DFT results

## beta-Ga2O3 [C2/m], interstitial O, charge -1, spin 1/2, about Ci symmetry, nucleus: O with 3 Ga at 1.87 to 1.93 Å and 1 O at 2.13 Å, 2.13 Å from the atom with the most spin, mean of 2 alike
r²SCAN on HSE06 geometries results
remark: this charge is never the stable one; in a test radical the isotropic part was over 25% off the all-electron value
isotropic ¹⁷O hyperfine coupling a: -57.5 MHz
axial ¹⁷O hyperfine coupling b (A∥ = a + 2b): -31.9 MHz

## monoclinic HfO2 [P21/c], As on O's site, charge 0, spin 1/2, on the O site with 3 Hf at a mean 2.08 Å, about C1 symmetry, nucleus: O with 3 Hf at 2.06 to 2.14 Å, 3.14 Å from the atom with the most spin
r²SCAN on HSE06 geometries results
remark: this charge is never the stable one; in a test radical the isotropic part was over 25% off the all-electron value
isotropic ¹⁷O hyperfine coupling a: -12.1 MHz
axial ¹⁷O hyperfine coupling b (A∥ = a + 2b): -3.59 MHz

## low quartz (SiO2), Ge replacing Si complexed with F replacing O (GeSi–FO), charge 0, spin 1/2, about C1 symmetry, nucleus: O with 1 Si at 1.62 Å and 1 Ge at 1.76 Å, 1.76 Å from the atom with the most spin, mean of 2 alike
PBEsol on HSE06 geometries results
isotropic ¹⁷O hyperfine coupling a: -48.8 MHz
axial ¹⁷O hyperfine coupling b (A∥ = a + 2b): -19.1 MHz
quadrupole coupling eQVzz/h of ¹⁷O: -5.33 MHz
net spin on the atom (in its Voronoi cell): 0.114 electrons

## hafnon (HfSiO4), F replacing O (FO), charge 0, spin 1/2, about Cs symmetry, nucleus: O with 1 Si at 1.62 Å and 2 Hf at 2.10 to 2.30 Å, 1.62 Å from the atom with the most spin, mean of 2 alike
r²SCAN on HSE06 geometries results
remark: this charge is never the stable one; in a test radical the isotropic part was over 25% off the all-electron value
isotropic ¹⁷O hyperfine coupling a: -40.7 MHz
axial ¹⁷O hyperfine coupling b (A∥ = a + 2b): -8.36 MHz

## sapphire (Al2O3), O vacancy complexed with C replacing O (VO–CO), charge -1, spin 1/2, about C1 symmetry, nucleus: O with 4 Al at 1.88 to 1.99 Å, 1.95 Å from the atom with the most spin
PBEsol on HSE06 geometries results
isotropic ¹⁷O hyperfine coupling a: -26.8 MHz
axial ¹⁷O hyperfine coupling b (A∥ = a + 2b): -3.46 MHz
quadrupole coupling eQVzz/h of ¹⁷O: 2.57 MHz
net spin on the atom (in its Voronoi cell): 0.025 electrons

## m-ZrO2, Ge replacing Zr (GeZr), charge -1, spin 1/2, about C1 symmetry, nucleus: O with 1 Ge at 1.84 Å and 2 Zr at 2.07 to 2.17 Å, 1.84 Å from the atom with the most spin
DD-PBE0 on HSE06 geometries results
remark: this charge is never the stable one
isotropic ¹⁷O hyperfine coupling a: -47.6 MHz
axial ¹⁷O hyperfine coupling b (A∥ = a + 2b): -13.3 MHz
quadrupole coupling eQVzz/h of ¹⁷O: -3.84 MHz
net spin on the atom (in its Voronoi cell): 0.077 electrons

## bixbyite In2O3, In vacancy complexed with Ti replacing In (VIn–TiIn), charge -1, spin 1/2, on the In site with 6 O at a mean 2.18 Å and the In site with 6 O at a mean 2.19 Å, about C1 symmetry, nucleus: O with 3 In at 2.11 to 2.12 Å, 3.04 Å from the atom with the most spin
HSE06 results
remark: this charge is never the stable one
isotropic ¹⁷O hyperfine coupling a: -9.17 MHz
axial ¹⁷O hyperfine coupling b (A∥ = a + 2b): -6.17 MHz
quadrupole coupling eQVzz/h of ¹⁷O: 3.23 MHz
field-gradient asymmetry η: 0.11
net spin on the atom (in its Voronoi cell): 0.035 electrons
net s spin on the atom (in its PAW sphere): 0.001 electrons

## InGaZnO4 [P2/m], P replacing O (PO), Ga and Zn ordered in rows, charge +2, spin 1/2, on the O site with 2 Ga and 2 Zn at a mean 2.03 Å, about C1 symmetry, nucleus: O with 2 Ga at 1.94 to 1.96 Å and 2 Zn at 1.99 to 2.07 Å, 3.26 Å from the atom with the most spin
HSE06 results
remark: this charge is never the stable one
isotropic ¹⁷O hyperfine coupling a: -22.6 MHz
axial ¹⁷O hyperfine coupling b (A∥ = a + 2b): -7.98 MHz
quadrupole coupling eQVzz/h of ¹⁷O: 3.12 MHz
field-gradient asymmetry η: 0.87
net spin on the atom (in its Voronoi cell): 0.048 electrons
net s spin on the atom (in its PAW sphere): 0.003 electrons

## HfZrO4 [Pc], interstitial O next to interstitial O, polar orthorhombic phase, Hf and Zr in alternate (001) planes, charge -1, spin 1/2, about C1 symmetry, nucleus: O with 1 O at 1.43 Å, 1 Hf at 2.09 Å and 2 Zr at 2.14 to 2.82 Å, part of the defect, 2.75 Å from the atom with the most spin
HSE06 results
remark: this charge is never the stable one
isotropic ¹⁷O hyperfine coupling a: 0.79 MHz
axial ¹⁷O hyperfine coupling b (A∥ = a + 2b): -0.25 MHz
quadrupole coupling eQVzz/h of ¹⁷O: -18.6 MHz
field-gradient asymmetry η: 0.29
net spin on the atom (in its Voronoi cell): -0.002 electrons